amorphous InGaZnO4, Ga atom (bonded to 4 O; 3.99 Å from the defect) at an O vacancy holding one H (charge +1; as H on metal; the missing O was bonded to 1 In, 1 Ga and 2 Zn; nearest metals Ga at 2.0 Å, Zn at 2.2 Å, Zn at 2.4 Å, In at 3.0 Å and Ga at 3.1 Å) by LAK on r2SCAN geometries (remark: such values missed their lab check; a learned potential made the glass) => quadrupole interaction constant C_Q of the ⁷¹Ga nucleus -14.5 MHz